DFT results

| crystal | case | method | remark | ⁶⁷Zn NMR quadrupolar coupling parameter C_Q [MHz] |
|---|---|---|---|---|
| amorphous InGaZnO4 | Zn atom (bonded to 4 O; 3.65 Å from the defect) at an O vacancy holding one H (charge +1; as H on metal; the missing O was bonded to 1 Ga and 2 Zn; nearest metals Zn at 1.9 Å, Zn at 2.1 Å, Ga at 2.1 Å, Zn at 2.8 Å and In at 3.3 Å) | LAK on r2SCAN geometries | such values missed their lab check; a learned potential made the glass; includes a lasting rearrangement of the glass | -24.3 |